First-principles data

Within SevenNet-l3i5 (machine-learned potential), a neutral Nb vacancy in NbVFe2 [P4/mmm] (32-atom cell, from the pure elements) (remark: doubtful: it relaxed to a cell whose proportions differ from the given one's by over 8%) is found to have a defect formation energy of 1.95 eV.
Within rMS-RPBEl, neutral N<sub>i</sub> in tetragonal Y<sub>5</sub>Si<sub>3</sub> [I4/mcm, no. 140] (32-atom cell, Y-rich growth conditions) (remark: doubtful: it includes the strain energy of another functional's geometry) is found to have a defect formation energy of -2.52 eV.
Neutral V<sub>Ga</sub> (6-fold site) in rhombohedral Ga<sub>8</sub>ZnNi<sub>6</sub> [R-3, no. 148] (30-atom supercell, referenced to the pure elements) was studied in DFT-PBEsol, where its defect formation energy equals 2.34 eV.
Neutral In<sub>Al</sub> (site 4 of 9) in triclinic Al<sub>9</sub>InSb<sub>10</sub> [P1, no. 1] (40-atom supercell, referenced to the pure elements) was studied in MS0 (remark: doubtful: it includes the strain energy of another functional's geometry), where its defect formation energy equals 0.35 eV.
Neutral V<sub>Cd</sub> in a sheet of Mn<sub>2</sub>CdBr<sub>6</sub> (36-atom supercell, referenced to the pure elements) was studied in DFT-r2SCAN (remark: doubtful: it includes the strain energy of another functional's geometry), where its defect formation energy equals 3.49 eV.
Within DFT-r2SCAN, a neutral O interstitial in Cd5Zn3S7Te [Cm] (32-atom cell, from the pure elements) is found to have a defect formation energy of -0.32 eV.
Neutral V<sub>Ge</sub> (site 1 of 5) in monoclinic SnGe<sub>5</sub>Se<sub>3</sub>Te<sub>3</sub> [Cm, no. 8] (36-atom supercell, referenced to the pure elements) was studied in MS-PBEl (remark: doubtful: it includes the strain energy of another functional's geometry), where its defect formation energy equals 0.54 eV.
Within r²SCAN+D3(BJ)-ATM, neutral V<sub>Sc</sub> in a sheet of BiScTe<sub>3</sub> (35-atom supercell, referenced to the pure elements) is found to have a defect formation energy of 5.64 eV.
Within DFT-r2SCAN, neutral Vac<sub>Hf</sub> (site 2 of 2) in orthorhombic VTiHf<sub>2</sub>O<sub>8</sub> [Pmmm, no. 47] (36-atom supercell, referenced to the pure elements) (remark: doubtful) is found to have a defect formation energy of 12.46 eV.
Within WC, neutral Zr<sub>Cu</sub> in cubic CuRh<sub>2</sub>Zr [Fm-3m, no. 225] (32-atom supercell, referenced to the pure elements) (remark: doubtful: it includes the strain energy of another functional's geometry) is found to have a defect formation energy of -2.06 eV.
Neutral V<sub>Na</sub> in monoclinic NaC<sub>2</sub>O<sub>2</sub> [P2<sub>1</sub>/c, no. 14] (40-atom supercell, referenced to the pure elements) was studied in DFT-HSE06 (remark: doubtful: it includes the strain energy of another functional's geometry), where its defect formation energy equals 4.27 eV.
Within r²SCAN+D3(BJ)-ATM, neutral V<sub>Zn</sub> (next to 2 Rh and 10 Zn) in cubic Zn<sub>7</sub>Rh [Fm-3m, no. 225] (32-atom cell, Rh-rich growth conditions) is found to have a defect formation energy of 0.64 eV.
Within SevenNet-l3i5 (machine-learned potential), neutral Sc<sub>i</sub> in triclinic Sc<sub>6</sub>C<sub>2</sub>PSe<sub>3</sub> [P-1, no. 2] (36-atom supercell, referenced to the pure elements) is found to have a defect formation energy of 2.89 eV.
Neutral Ag<sub>Pt</sub> (next to 12 Pt) in cubic AgPt<sub>7</sub> [Fm-3m, no. 225] (32-atom cell, Pt-rich growth conditions) was studied in DFT-r2SCAN, where its defect formation energy equals 0.54 eV.
Within DFT-PBEsol, neutral N<sub>i</sub> in monoclinic ZnBa<sub>2</sub>NAs [P2<sub>1</sub>/m, no. 11] (30-atom supercell, referenced to the pure elements) is found to have a defect formation energy of 0.57 eV.
A neutral Au vacancy (site 2 of 3) in Ni3Au3InSn5 [P3m1] (36-atom cell, from the pure elements) was studied in MACE-MPA-0 (machine-learned potential), where its defect formation energy equals 1.19 eV.
Neutral Y<sub>i</sub> in tetragonal InY<sub>5</sub>Se<sub>4</sub> [I4/m, no. 87] (30-atom supercell, referenced to the pure elements) was studied in DFT-r2SCAN, where its defect formation energy equals 4.81 eV.
Neutral V<sub>Pt</sub> (site 2 of 5) in tetragonal Pt<sub>12</sub>WMg<sub>3</sub> [P4/mmm, no. 123] (32-atom supercell, referenced to the pure elements) was studied in DFT-r2SCAN, where its defect formation energy equals 1.58 eV.
Within DFT-PBEsol, neutral V<sub>S</sub> (site 4 of 4) in monoclinic Pb<sub>4</sub>Mg<sub>4</sub>S<sub>7</sub>Se [C2/m, no. 12] (32-atom supercell, referenced to the pure elements) is found to have a defect formation energy of 2.59 eV.
Within rev-vdW-DF2, neutral C<sub>i</sub> in tetragonal RuCr<sub>8</sub> [I4/mmm, no. 139] (27-atom cell, Ru-rich growth conditions) (remark: doubtful: it includes the strain energy of another functional's geometry) is found to have a defect formation energy of 1.60 eV.
Neutral Sn<sub>Pb</sub> in monoclinic Sn<sub>2</sub>CdPb<sub>2</sub>S<sub>5</sub> [C2/m, no. 12] (30-atom supercell, referenced to the pure elements) was studied in PET-OMAD-S (machine-learned potential), where its defect formation energy equals 0.16 eV.
Neutral Vac<sub>O</sub> (site 3 of 4) in monoclinic V<sub>2</sub>AgScO<sub>7</sub> [C2, no. 5] (33-atom supercell, referenced to the pure elements) was studied in DFT-HSE06 (remark: doubtful: it includes the strain energy of another functional's geometry), where its defect formation energy equals 3.76 eV.
Within DFT-PBEsol, neutral Ga<sub>N</sub> in cubic GaSc<sub>3</sub>N [Pm-3m, no. 221] (35-atom supercell, referenced to the pure elements) is found to have a defect formation energy of 7.99 eV.
Within DFT-PBEsol, neutral V<sub>Sn</sub> in rhombohedral SnPd<sub>5</sub> [R32, no. 155] (24-atom cell, Sn-rich growth conditions) is found to have a defect formation energy of 3.89 eV.
Within rMS-RPBEl, neutral Ga<sub>Pt</sub> in cubic GaIn<sub>8</sub>Pt<sub>3</sub> [Pm-3m, no. 221] (24-atom supercell, referenced to the pure elements) (remark: doubtful: it includes the strain energy of another functional's geometry) is found to have a defect formation energy of 1.61 eV.
Neutral K<sub>i</sub> in orthorhombic ZnKRbGe [Amm2, no. 38] (32-atom supercell, referenced to the pure elements) was studied in MS0 (remark: doubtful: it includes the strain energy of another functional's geometry), where its defect formation energy equals 1.73 eV.
Within PET-MAD-S 1.6 (machine-learned potential), a neutral In vacancy (next to 1 As and 3 P) in In2Ga5P2As5 [Cm] (42-atom cell, from the pure elements) is found to have a defect formation energy of 3.91 eV.
Within N12, neutral F<sub>i</sub> in rock-salt InN (32-atom supercell, referenced to the pure elements) (remark: doubtful: it includes the strain energy of another functional's geometry) is found to have a defect formation energy of 0.95 eV.
Within DFT-PBEsol, neutral V<sub>Te</sub> in tetragonal ZnTl<sub>2</sub>SiTe<sub>4</sub> [I-42m, no. 121] (32-atom supercell, referenced to the pure elements) is found to have a defect formation energy of 1.62 eV.
Within DFT-PBEsol, neutral V<sub>O</sub> in rhombohedral SnB<sub>2</sub>TiO<sub>6</sub> [R-3, no. 148] (40-atom supercell, referenced to the pure elements) is found to have a defect formation energy of 5.69 eV.
Neutral V<sub>Y</sub> in tetragonal CuYSi [P4/nmm, no. 129] (24-atom supercell, referenced to the pure elements) was studied in DFT-PBEsol, where its defect formation energy equals 3.91 eV.
Within DFT-r2SCAN, a neutral In-on-P antisite (site 1 of 2) in In2Ga2P3As [Amm2] (32-atom cell, from the pure elements) is found to have a defect formation energy of 2.60 eV.